Simulation summary

VRu3 intermetallic (space group Pm-3m) was studied in PBEsol+SOC, where its energy of formation equals -0.07 eV/atom.
Within optB86b-vdW, Cu3Al5 intermetallic (space group C2/m) (at 8 GPa) is found to have a density of states within about 0.2 eV of the Fermi level of 0.316 states/eV per atom.
yttrium manganese nickel phosphide (YMnNiP2) (space group I-4m2) was studied in HSE06, where its theoretical band gap equals 0.00 eV.
Within PBEsol, copper tin antimonide (CuSnSb2) (space group I-42d) (at 4.5 GPa) is found to have a density of states within about 0.2 eV of the Fermi level of 0.470 states/eV per atom.
Within rVV10, Ti4Te3SeH4I4 (space group R3m) is found to have a lowest optical phonon at the zone centre (negative if imaginary) of 79.53 cm⁻¹.
silver cobalt iodide (Ag2CoI4) (space group P-42m) (spins parallel) was studied in r2SCAN+rVV10, where its net moment equals 0.43 μB/atom.
Within MACE-MPA-0 (machine-learned potential), lithium lanthanum tantalum oxide (LiLa2TaO6) (space group P21/c) is found to have an energy of formation of -3.30 eV/atom.
Within PBEsol, CsNa2P (space group R-3m) (remark: without LO-TO splitting) is found to have a top optical phonon of 220 cm-1.
Pt3AgCu4 intermetallic (space group Pmm2) (-3% uniaxial strain along [010]) was studied in r²SCAN (remark: doubtful), where its energy relative to the unstrained cell equals 2.228 meV/atom.
indium tin iodide (In2SnI4) (space group C2/m) was studied in SG4 (remark: without LO-TO splitting), where its top optical phonon equals 116 cm-1.
Within SOGGA, CoNiAg2 intermetallic (space group P-6m2) is found to have a net moment of 0.50 μB/atom.
Within PBEsol, Cd4SSe2Te (space group I-4m2) is found to have a volume of 23.0 Å³/atom.
La2STeH2 (space group P-3m1) (+3% uniaxial strain along [1-100], other dimensions held) was studied in r²SCAN, where its theoretical smallest direct gap equals 2.071 eV.
potassium metaniobate (space group Pm-3m) was studied in HSE06+BSE, where its reflectance at 589 nm equals 20.42 % and its refractive index at 589 nm equals 2.649. Experimentally, KNbO3 (Amm2) has a refractive index of 2.3.
Within r²SCAN, InMnAu2 intermetallic (space group Fm-3m) is found to have a bulk modulus of 113 GPa.
ordered YP0.8Sb0.2 (space group R-3m) was studied in PET-OMAD-S (machine-learned potential), where its shear modulus (Hill average) equals 52.19 GPa, its Young's modulus (Hill average) equals 129.0 GPa, its elastic constant C11 equals 144.4 GPa, its elastic constant C12 equals 41.07 GPa, its elastic constant C13 equals 56.42 GPa and its elastic constant C33 equals 135.0 GPa.